Crystal; Symmetry; System; Functional; Most positive stable charge state [e]; q_min (lowest stable charge state) [e]
GeAsSe; Pnna, #52; Si_Se; r²SCAN+rVV10 with HSE06 band edges; 2; -2